{"compound": "PbNaF₃", "space_group": "R3c", "method": "r2SCAN shifted to the HSE06 gap+SOC", "onset of direct absorption at 1 per μm [eV]": 5.48, "calculated onset above band gap [eV]": 0.10, "onset of direct absorption at 10 per μm [eV]": 5.67, "direct absorption at 589 nm [per μm]": 0.00, "efficiency of an ideal solar cell 0.5 μm thick by direct absorption [%]": 0.0}
{"compound": "LiFr₂F₃", "space_group": "C2/m", "method": "r2SCAN shifted to the HSE06 gap", "onset of direct absorption at 1 per μm [eV]": 7.22, "calculated onset above band gap [eV]": 0.20, "onset of direct absorption at 10 per μm [eV]": 8.31, "direct absorption at 589 nm [per μm]": 0.00, "efficiency of an ideal solar cell 0.5 μm thick by direct absorption [%]": 0.0}
{"compound": "InCaKCl₆", "space_group": "P3̄1c", "method": "r2SCAN+rVV10 shifted to the HSE06 gap", "onset of direct absorption at 1 per μm [eV]": 5.46, "calculated onset above band gap [eV]": 0.10, "onset of direct absorption at 10 per μm [eV]": 5.69, "direct absorption at 589 nm [per μm]": 0.00, "efficiency of an ideal solar cell 0.5 μm thick by direct absorption [%]": 0.0}
{"compound": "AlAgBr₃Cl", "space_group": "P1", "method": "r2SCAN+rVV10 shifted to the HSE06 gap", "onset of direct absorption at 1 per μm [eV]": 4.81, "calculated onset above band gap [eV]": 0.22, "onset of direct absorption at 10 per μm [eV]": 5.81, "direct absorption at 589 nm [per μm]": 0.00, "efficiency of an ideal solar cell 0.5 μm thick by direct absorption [%]": 0.0}